DFT results

MACE-MPA-0 (machine-learned potential) gives In₂Te (space group R-3m, no. 166) (at 6 GPa) a lowest optical phonon frequency at Γ (imaginary shown as negative) of 58.67 cm⁻¹.

rigid-ion Morse (force field) predicts that LiNbO3-type MgTiO3 (space group R3c) has a lowest optical phonon frequency at Γ (imaginary shown as negative) of 210.4 cm⁻¹.

optB86b-vdW predicts that Ta₂Pd (space group I4/mmm, no. 139) has a lowest optical phonon frequency at Γ (imaginary shown as negative) of 91.84 cm⁻¹.

BEEF-vdW predicts that Ni₂AuCd (space group P4/mmm, no. 123) (uniaxial strain ∥ [100]: +1%) has a lowest optical phonon frequency at Γ (imaginary shown as negative) of 69.75 cm⁻¹.

DFT (r2SCAN) gives Cd₈S₅Te₃ (space group P3m1, no. 156) a lowest optical phonon frequency at Γ (imaginary shown as negative) of 16.64 cm⁻¹, a direction-averaged lattice contribution to the thermal conductivity at 300 K of 2.964 W m⁻¹ K⁻¹, a basal-plane (⊥ c) lattice thermal conductivity at T = 300 K of 3.410 W m⁻¹ K⁻¹ and a direction-averaged lattice contribution to the thermal conductivity at 300 K with every element isotopically pure of 3.022 W m⁻¹ K⁻¹.

DFT (r2SCAN) predicts that MgNi₂Ga (space group P4/mmm, no. 123) has a lowest optical phonon frequency at Γ (imaginary shown as negative) of 156.6 cm⁻¹.

PBEsol+D3 predicts that Sb₃O₄Br (space group P4/mmm, no. 123) has a lowest optical phonon frequency at Γ (imaginary shown as negative) of 70.25 cm⁻¹.

PET-OMAD-S (machine-learned potential) predicts that Al₂AsSb (space group P3m1, no. 156) has a lowest optical phonon frequency at Γ (imaginary shown as negative) of 55.97 cm⁻¹.

DFT (r2SCAN) gives cubic perovskite SrFeO₃ (space group Pm-3m, no. 221) (biaxially strained by +1.5% in the (110) plane) a lowest optical phonon frequency at Γ (imaginary shown as negative) of 149.8 cm⁻¹.

HSE06+D3(BJ) predicts that InGaS₃ (space group Cmc2₁, no. 36) has a lowest optical phonon frequency at Γ (imaginary shown as negative) of 44.74 cm⁻¹.

DFT (LDA) predicts that CuNb2Sb3 (space group P-4m2) has a lowest optical phonon frequency at Γ (imaginary shown as negative) of 92.93 cm⁻¹.

SevenNet-0+D3(BJ) (machine-learned potential) predicts that Pb₃Zr₂HfO₉ (space group P3m1, no. 156) has a lowest optical phonon frequency at Γ (imaginary shown as negative) of -43.38 cm⁻¹.

rVV10 predicts that SnGe₅P₆ (space group Cm, no. 8) (at 6 GPa) has a lowest optical phonon frequency at Γ (imaginary shown as negative) of 58.69 cm⁻¹.

DFT (r2SCAN) gives TiCoGe (space group P6₃/mmc, no. 194) (in the unit cell of MnCoGe) a lowest optical phonon frequency at Γ (imaginary shown as negative) of 64.65 cm⁻¹.

DFT (r2SCAN) predicts that Rb₂PdH₆ (space group Fm-3m, no. 225) (at 3 GPa) has a lowest optical phonon frequency at Γ (imaginary shown as negative) of 92.76 cm⁻¹, an ε∞ (isotropic average) of 2.871, a mean long-wavelength refractive index of 1.694 and a birefringence (ne − no) of 0.000.

PET-OMAD-S (machine-learned potential) predicts that Ca2SnSe3 (space group P-3m1) has a lowest optical phonon frequency at Γ (imaginary shown as negative) of 60.00 cm⁻¹, a direction-averaged lattice contribution to the thermal conductivity at 300 K of 2.276 W m⁻¹ K⁻¹, a basal-plane (⊥ c) lattice thermal conductivity at T = 300 K of 2.374 W m⁻¹ K⁻¹, a c-axis phonon thermal conductivity κph at T = 300 K of 2.081 W m⁻¹ K⁻¹ and a direction-averaged lattice contribution to the thermal conductivity at 300 K with every element isotopically pure of 2.314 W m⁻¹ K⁻¹.

DFT (PBEsol) predicts that Co₃Cu (space group I4/mmm, no. 139) has a lowest optical phonon frequency at Γ (imaginary shown as negative) of 178.3 cm⁻¹.

HISS+SOC predicts that zircon-type YVO₄ has a lowest optical phonon frequency at Γ (imaginary shown as negative) of 107.5 cm⁻¹.

PET-OMAD-S (machine-learned potential) predicts that Cd2PbS2Se (space group P1) (on the lattice of Cd2HgS2Se) has a lowest optical phonon frequency at Γ (imaginary shown as negative) of 31.49 cm⁻¹.

DFT (PBEsol) gives Cu₂Al₃ (space group P-3m1, no. 164) (shear strain of +2.4% between the [11-20] and [0001] directions) a lowest optical phonon frequency at Γ (imaginary shown as negative) of 126.1 cm⁻¹.

DFT (r2SCAN) predicts that KLuO₂ (space group P6₃/mmc, no. 194) (shear strain of +6.75% between the [1-100] and [11-20] directions) has a lowest optical phonon frequency at Γ (imaginary shown as negative) of 40.91 cm⁻¹.

r²SCAN+D3(BJ)-ATM gives Ba3CaSe4 (space group P4/mmm) (-4.5% uniaxial strain along [110]) a lowest optical phonon frequency at Γ (imaginary shown as negative) of 37.54 cm⁻¹, an ε∞ (isotropic average) of 4.965 and a mean long-wavelength refractive index of 2.228.

DFT (PBEsol) predicts that GaB₂As₂Sb (space group P3m1, no. 156) has a lowest optical phonon frequency at Γ (imaginary shown as negative) of 64.75 cm⁻¹, a direction-averaged lattice contribution to the thermal conductivity at 300 K of 46.08 W m⁻¹ K⁻¹, a basal-plane (⊥ c) lattice thermal conductivity at T = 300 K of 53.45 W m⁻¹ K⁻¹, a c-axis phonon thermal conductivity κph at T = 300 K of 31.35 W m⁻¹ K⁻¹ and a direction-averaged lattice contribution to the thermal conductivity at 300 K with every element isotopically pure of 48.06 W m⁻¹ K⁻¹.

AM05 predicts that NbPd₂Al (space group P4/mmm, no. 123) has a lowest optical phonon frequency at Γ (imaginary shown as negative) of 119.0 cm⁻¹.